compound	symmetry	case	functional	mean interatomic distance between titanium and its 12 nearest neighbouring atoms [Å]
AgTi₂Zr₂	Cmme	SL with (m, n) = (2, 2)	r2SCAN meta-GGA	2.966